Calculated properties

CsCl-type ruthenium monoaluminide, neutral Al-on-Ru antisite defect, 32-atom simulation cell
functional: r2SCAN
DOS within ~0.4 eV of E_F: 0.589 states/eV per atom

InAl2BSb4 [R3m], substitutional Si on the B site, 1 in every 4 substituted
functional: PBEsol
DOS within ~0.4 eV of E_F: 0.116 states/eV per atom

Mn3Fe [Pm-3m]
functional: PBEsol
DOS within ~0.4 eV of E_F: 1.467 states/eV per atom
Hill shear modulus: 163.0 GPa
Young's modulus (Voigt–Reuss–Hill average): 417.2 GPa
Poisson's ratio (Voigt–Reuss–Hill average): 0.280
aggregate compressional wave velocity V_P: 7.708 km s⁻¹
polycrystalline shear wave velocity: 4.264 km s⁻¹

Ag3In2Sn [P4/mmm], Pb substituting for In, 1 in 8
functional: r2SCAN
DOS within ~0.4 eV of E_F: 0.339 states/eV per atom

V2S3Se [P3m1], substitutional Te on the S site (site 3 of 3), 1 in every 12 substituted
functional: PBE+D3(BJ)
DOS within ~0.4 eV of E_F: 0.493 states/eV per atom
spin polarization P close to the Fermi level: -14.77 %
net spin magnetic moment per cell: 6.634 μB
largest atomic spin magnetic moment: 0.767 μB

Pt3TeSSe4 [Cm], neutral Te-on-Se antisite defect (site 4 of 4), 27-atom simulation cell
functional: rev-vdW-DF2
DOS within ~0.4 eV of E_F: 0.287 states/eV per atom

Mn2AlAs [P21], substitutional Si on the Al site, 25% Si-doped
functional: PBE
remark: doubtful: the average over energy may be far from the value at the Fermi level itself, and can even change the other way
DOS within ~0.4 eV of E_F: 0.669 states/eV per atom
spin polarization P close to the Fermi level: -16.09 %

Si2CGe [Pmn21]
functional: PBE
remark: doubtful
DOS within ~0.4 eV of E_F: 0.113 states/eV per atom

Hf5ZrN6 [P2/m], substitutional C on the N site (site 1 of 4), 16.7% C-doped
functional: r2SCAN
DOS within ~0.4 eV of E_F: 0.264 states/eV per atom

MnFe3Ni4 [I4/mmm]
functional: r2SCAN
DOS within ~0.4 eV of E_F: 0.672 states/eV per atom
spin polarization P close to the Fermi level: -58.88 %
largest atomic spin magnetic moment: 3.581 μB

Ta2Nb2CN3 [P3m1], neutral N-on-C antisite defect, 32-atom simulation cell
functional: PBEsol
DOS within ~0.4 eV of E_F: 0.275 states/eV per atom

Si8Ge7C [F-43m]
functional: GFN1-xTB (tight binding)
DOS within ~0.4 eV of E_F: 0.178 states/eV per atom
energy relative to the composition-weighted average of SiC and SiGe in their F-43m forms: 90.61 meV per atom